{"formula": "initially bare Cu(100), after adsorbing 15.8 Cl per nm²", "case": "reaction Cl(g) → Cl(surface), 1.01 nm² cell", "xc": "r²SCAN+rVV10", "remark": "this method missed its lab check; a rebuilt layer, which a real surface needn't reach", "mean energy of reaction for building up this coverage from zero [eV]": -2.96}
{"formula": "aluminum (111) surface, bare before adsorption, with 7.3 × 10¹⁴ I atoms/cm² adsorbed", "case": "reaction 1/2 I2(g) → I(surface), A = 0.83 nm² per surface cell", "xc": "RPBE//r²SCAN+rVV10", "remark": "r2SCAN+rVV10 missed its lab check; a rebuilt layer, which a real surface needn't reach", "mean energy of reaction for building up this coverage from zero [eV]": -0.96, "mean reaction energy between 4.8 nm⁻² and this coverage [eV]": -0.93}
{"formula": "Si(111):Cl with one Cl on every top-layer Si atom, plus 5.2 adsorbed Cl per nm²", "case": "reaction 1/2 Cl2(g) → Cl(surface), A = 1.15 nm² per surface cell", "xc": "RPBE//r²SCAN+rVV10", "remark": "r2SCAN+rVV10 missed its lab check on metals; a rebuilt layer, which a real surface needn't reach", "mean energy of reaction for building up this coverage from zero [eV]": -0.71, "mean reaction energy between 3.5 nm⁻² and this coverage [eV]": -1.24}
{"formula": "rearranged form of amorphous HfO2 with F, after replacing 0.8 O per nm² by 2 F each", "case": "reaction O(surface) + 2 HF(g) → 2 F(surface) + H2O(g), 1.20 nm² cell", "xc": "r²SCAN+rVV10", "remark": "not checked against measurements; one patch of a glass that a learned potential made", "mean energy of reaction for building up this coverage from zero [eV]": -1.64}